Calculated properties

layered hexagonal aluminum nitride | r2SCAN+rVV10 | ΔHf: -1.6 eV atom⁻¹; vs expt.: AlN (hexagonal, P63mc): formation enthalpy -318 kJ/mol, or -1.65 eV/atom (298.15 K)
monoclinic barium disulfide (BaS2) (C2/c, monoclinic) | r2SCAN | ΔHf: -1.7 eV atom⁻¹